Calculated properties

Within RPBE on r²SCAN geometries, Zn on Al's site in CuAl2 in I4/mcm (rich limits set by the pure elements or spontaneous vacancies, ignoring other compounds) (remark: not checked against measurements) is found to have a solution energy (Cu-rich, Zn from bulk Zn) of 0.11 eV and a solution energy (Al-rich, Zn from bulk Zn) of 0.34 eV.

A freestanding (110) thin film (t = 0.43 nm) of Al₃Sc (scandium trialuminide) in Pm3̄m (conduction along [001] at 300 K, 3 layers of atoms, each face ending in aluminum) was studied in r2SCAN (remark: not checked against measurements; magnetic here, unlike the bulk, perhaps spuriously; functionals differ widely on its moments), where its ballistic conductance per width (Fermi level shifted by -0.2 eV) equals 4.06 G₀/nm, its ballistic conductance per width (Fermi level shifted by -0.1 eV) equals 3.99 G₀/nm, its ballistic conductance per width (Fermi level shifted by +0.1 eV) equals 4.06 G₀/nm and its ballistic conductance per width (Fermi level shifted by +0.2 eV) equals 3.88 G₀/nm.

Within rev-vdW-DF2, the reaction CO2* → CO* + O* on Si-terminated hexagonal MoSi2(10-11) (remark: not checked against measurements) is found to have a reaction energy (each species adsorbed separately) of -1.01 eV.

the reaction Rh(cod)Cp(g) + 13 O2(g) → Rh(s) + 13 CO2(g) + 17/2 H2(g) (cod: 1,5-cyclooctadiene) was studied in ωB97M-V with measured sublimation enthalpies (remark: this method missed its lab check), where its reaction enthalpy at 298 K equals -54.08 eV.

CH₂C(ads) → CH₂(ads) + C(ads) on Al-terminated Al₃Ti(110) was studied in r²SCAN+rVV10//rev-vdW-DF2 (remark: not checked against measurements), where its reaction energy (each species adsorbed separately) equals 0.62 eV.

the N_O defect in a-In-Ga-Zn-O with a cation ratio of In:Ga:Zn = 5:1:3 (O site originally coordinated by Zn (1.99 Å) and two In (2.05 and 2.09 Å)) was studied in HSE06 (remark: a learned potential made the glass; not checked against measurements, and a related check on crystals missed; a single hole may be bound too weakly; one site in one model), where its effective correlation energy U equals 1.27 eV.

Within scalar-relativistic ωB97M-V, the Mg–Nb pair (neutral atoms, isolated) (head-on approach along the lowest potential curve found, at the stated c.m. energy) (remark: not checked against measurements) is found to have a distance of closest approach (at 1000 eV) of 0.4997 Å and a distance of closest approach (at 3000 eV) of 0.3275 Å.

a Si vacancy near the interface of pseudomorphic Si0.5Ge0.5 on Si(001) (0.7 Å into the Si0.5Ge0.5 from interface 1, at a site bonded to 2 Ge + 2 Si) was studied in TASK (remark: one site in one model; shallow levels aren't counted), where its stable charge with the Fermi level at the VBM of Si0.5Ge0.5 equals 0.00 e and its stable charge with the Fermi level at the CBM of Si0.5Ge0.5 equals -2 e.